{"formula": "inverse Heusler CoMn2Ge", "case": "-0.5% uniaxial strain along [001]", "xc": "SCAN", "remark": "doubtful", "density of states within about 0.2 eV of the Fermi level [states/eV per atom]": 0.438, "mean Fermi velocity [10⁵ m/s]": 2.836, "spin polarisation near the Fermi level [%]": 98.12, "largest spin moment on one atom [μB]": 3.201}
{"formula": "IrCu2Al3", "sg": "Cmmm", "xc": "r2SCAN", "density of states within about 0.2 eV of the Fermi level [states/eV per atom]": 0.228}
{"formula": "VSnS2Se2", "sg": "P3m1", "case": "+1.6% biaxial strain in the (0001) plane", "xc": "LDA", "density of states within about 0.2 eV of the Fermi level [states/eV per atom]": 0.502, "spin polarisation near the Fermi level [%]": 83.78, "largest spin moment on one atom [μB]": 1.116}
{"formula": "TiNbAl6", "sg": "C2/m", "case": "+2% biaxial strain in the (100) plane", "xc": "PBE", "density of states within about 0.2 eV of the Fermi level [states/eV per atom]": 0.352}
{"formula": "Tl4Pt", "sg": "Im-3m, #229", "xc": "PBE", "density of states within about 0.2 eV of the Fermi level [states/eV per atom]": 0.661}
{"formula": "Sn2CuAg5", "sg": "Pm, #6", "case": "+1% uniaxial strain along [100]", "xc": "r2SCAN", "density of states within about 0.2 eV of the Fermi level [states/eV per atom]": 0.255}
{"formula": "MoWGe2Si2", "sg": "Cm, #8", "case": "+2.4% biaxial strain in the (010) plane, other dimensions held", "xc": "r2SCAN", "density of states within about 0.2 eV of the Fermi level [states/eV per atom]": 0.134, "energy relative to the unstrained cell [meV/atom]": 24.23, "mean in-plane stress, positive in tension [GPa]": 10.81}
{"formula": "Sn3Ga", "sg": "Fm-3m, #225", "xc": "PBE", "remark": "doubtful", "density of states within about 0.2 eV of the Fermi level [states/eV per atom]": 0.568, "mean Fermi velocity [10⁵ m/s]": 11.15}
{"formula": "ZnAu7", "sg": "P2/m, #10", "case": "+1.5% uniaxial strain along [010], other dimensions held", "xc": "PBE", "density of states within about 0.2 eV of the Fermi level [states/eV per atom]": 0.295}
{"formula": "AlInB2N4", "sg": "P3m1, #156", "xc": "r2SCAN+rVV10", "density of states within about 0.2 eV of the Fermi level [states/eV per atom]": 0.036}
{"formula": "AlInMnNi", "sg": "P4/mmm", "case": "+3% biaxial strain in the (001) plane, other dimensions held", "xc": "r2SCAN", "density of states within about 0.2 eV of the Fermi level [states/eV per atom]": 0.453, "spin polarisation near the Fermi level [%]": -9.87, "largest spin moment on one atom [μB]": 3.546}
{"formula": "YAsSe2Te2", "sg": "P-6m2, #187", "xc": "vdW-DF", "density of states within about 0.2 eV of the Fermi level [states/eV per atom]": 0.635}
{"formula": "Fe2Pt3Ni", "sg": "P2/m", "xc": "PBEsol", "density of states within about 0.2 eV of the Fermi level [states/eV per atom]": 0.969, "spin polarisation near the Fermi level [%]": -55.00, "largest spin moment on one atom [μB]": 2.955}
{"formula": "O3-type VNaS2", "xc": "RPBE", "remark": "not the ground state", "density of states within about 0.2 eV of the Fermi level [states/eV per atom]": 1.042, "mean Fermi velocity [10⁵ m/s]": 0.777, "spin polarisation near the Fermi level [%]": 100, "largest spin moment on one atom [μB]": 1.729}
{"formula": "dyscrasite (Ag3Sb)", "sg": "Pmm2, #25", "case": "+4.5% shear strain between [001] and [010]", "xc": "r2SCAN", "density of states within about 0.2 eV of the Fermi level [states/eV per atom]": 0.278, "mean Fermi velocity [10⁵ m/s]": 9.552, "energy relative to the unstrained cell [meV/atom]": 3.592, "shear stress [GPa]": 1.249}
{"formula": "CdSnSe2", "sg": "P4/mmm, #123", "case": "+2.4% uniaxial strain along [001], other dimensions held", "xc": "MS2", "remark": "doubtful: the differences between the cells may be largely numerical noise or rounding", "density of states within about 0.2 eV of the Fermi level [states/eV per atom]": 0.195}